At the DFT (r2SCAN) level, In3GaN2SbAs (space group Cm) shows an enthalpy of formation of -0.1 eV per atom. At the DFT (LDA) level, MoNi3 (space group Pmmm) (remark: doubtful: it includes the strain energy of another functional's geometry) shows an enthalpy of formation of 0.0 eV per atom.